{"compound": "Co2PdNi", "space_group": "R-3m", "system": "(11-20) surface, 6.4 Å film", "method": "GGA-PBEsol", "net magnetization [μB/atom]": 1.1}
{"compound": "NiPtSi2", "space_group": "P4mm, no. 99", "system": "gold dopant on a platinum site, 25% Au substitution", "method": "GGA-PBEsol", "electronic density of states near the Fermi level (within about 0.4 eV) [states/eV per atom]": 0.331}
{"compound": "Y4CaCdSe8", "space_group": "F-43m", "method": "HSE06@PBE", "calculated VBM–CBM gap [eV]": 2.2}
{"compound": "Nb2O8TaTi", "space_group": "Pm, no. 6", "method": "SCAN", "remark": "doubtful: it includes the strain energy of another functional's geometry", "E_f [eV atom⁻¹]": -3.0}
{"compound": "Sn2SiGeO8", "space_group": "Immm", "method": "LDA", "E_f [eV atom⁻¹]": -2.3}
{"compound": "Ga2SeS", "space_group": "P3m1", "system": "sheet, 1 layer", "method": "LDA", "remark": "doubtful", "electron affinity χ [eV]": 4.2}
{"compound": "NbS8Sn2Ti", "space_group": "P3m1, no. 156", "method": "PBE+D3(BJ)", "unit cell dimension a [Å]": 3.512, "length of lattice vector c [Å]": 22.86}
{"compound": "C2NbTi", "space_group": "R-3m, no. 166", "method": "PET-MAD-S 1.6 (machine-learned potential)", "cell volume per atom [Å^3/atom]": 11}
{"compound": "BiSbTe3", "space_group": "P2/m, no. 10", "system": "2D sheet, thickness 1 layer", "method": "SevenNet-l3i5+D3(BJ) (machine-learned potential)", "energy of cleavage [J/m²]": 0.5}
{"compound": "ordered ZnS0.5Te0.5 (11-20) surface", "space_group": "P3m1, no. 156", "system": "4.0 Å thin film", "method": "GGA-PBEsol", "E_surf [J/m²]": 0.2}
{"compound": "Al4CuNi3", "space_group": "Cmmm, no. 65", "method": "r²SCAN", "electronic density of states near the Fermi level (within about 0.4 eV) [states/eV per atom]": 0.304}
{"compound": "Ge2SeTe", "space_group": "P3m1", "system": "Al substituting for Ge (site 6 of 6), 1 in 18", "method": "r²SCAN", "calculated largest gap near E_F [eV]": 0.530, "calculated energy separation between the highest filled and lowest empty states [eV]": 0.000}
{"compound": "Li3GaAl2O6", "space_group": "C2/m", "method": "HSE06@PBE", "calculated VBM–CBM gap [eV]": 7.0}
{"compound": "AgLi4Na3S4", "space_group": "P-43m, no. 215", "method": "GGA-PBE", "K_0 [GPa]": 38}
{"compound": "CaAl2Si2", "space_group": "P-3m1", "system": "(11-20) surface, 4.1 Å film", "method": "GGA-PBE", "remark": "doubtful: it includes the strain energy of another functional's geometry", "E_surf [J/m²]": 0.9}
{"compound": "NbSi6Ta2 (001) surface", "space_group": "C222, no. 21", "system": "13.1 Å thin film", "method": "rev-vdW-DF2", "electronic density of states near the Fermi level (within about 0.2 eV) [states/eV per atom]": 0.657}
{"compound": "MoSeTe", "space_group": "C2/m, no. 12", "system": "2D sheet, thickness of 2 layers", "method": "r2SCAN+D3(BJ)", "mean NN distance [Å]": 2.590, "vertical height h between the lowest and highest atoms [Å]": 10.61, "average interlayer spacing [Å]": 6.863}
{"compound": "Hf2MoWO10", "space_group": "Cm", "system": "Nb substituting for Hf (site 2 of 2), 1 in 4", "method": "r²SCAN", "electronic density of states near the Fermi level (within about 0.4 eV) [states/eV per atom]": 0.053}
{"compound": "BiNa6Sb (11-20) surface", "space_group": "P-6m2, no. 187", "system": "5.4 Å thin film", "method": "GGA-PBE", "IP [eV]": 3.0}
{"compound": "Li2CO3", "space_group": "C2/m", "method": "GGA-PBEsol", "remark": "doubtful", "hole eff. mass (directional harmonic avg.) [m0]": 2.925}
{"compound": "Ta2NbCr3N6", "space_group": "P31m", "method": "optB86b-vdW", "remark": "doubtful: it includes the strain energy of another functional's geometry", "E_f [eV atom⁻¹]": -0.7}
{"compound": "TiSi", "space_group": "Cmmm", "system": "neutral Ti vacancy, 32-atom cell", "method": "GGA-PBE", "electronic density of states near the Fermi level (within about 0.4 eV) [states/eV per atom]": 0.671}
{"compound": "TiTaN", "space_group": "Cmmm", "system": "(100) surface, 7.0 Å film", "method": "GGA-PBEsol", "electronic density of states near the Fermi level (within about 0.2 eV) [states/eV per atom]": 0.874}
{"compound": "alpha-cristobalite-like CO2", "method": "GGA-PBEsol", "crystal density [g/cm³]": 3.235, "mean NN distance [Å]": 1.370, "unit cell dimension a [Å]": 4.024, "length of lattice vector c [Å]": 5.580, "mean bond length at the C site for 4-fold coordination [Å]": 1.393, "measured": "CO2 (solid, Pa-3): density 1.56 g/cm³ (solid)"}